First-principles data

transition state 1 in the aqueous-phase Ga–N scission of the GaN model cluster GaCl2(H2O)-NH2 by HBr, 3 further explicit waters, etchant at 1 mol/L, its parts already together, a path on which the metal first binds the new group; at this point: Ga-Br forms
functional: ωB97M-V/SMD//B3LYP-D4
Ga-N Wiberg bond order (bond to the leaving group): 0.45
Wiberg bond order of the Ga–Br bond being formed: 0.29